Crystal & Case & Theory & Mean bond length from Zr to ammonia [Å] & Mean bond length from Zr to hydroxide [Å] & Mean bond length from Zr to water [Å] & Number of hydrogen bonds donated to the outer waters & Number of hydrogen bonds accepted from the outer waters \\
\hline
aqueous species Zr(NH₃)(OH)₂(H₂O)₅²⁺ & dodecahedral, singlet & B3LYP-D4/C-PCM with 12 explicit outer waters & 2.373 & 2.046 & 2.336 & 10 & 5 \\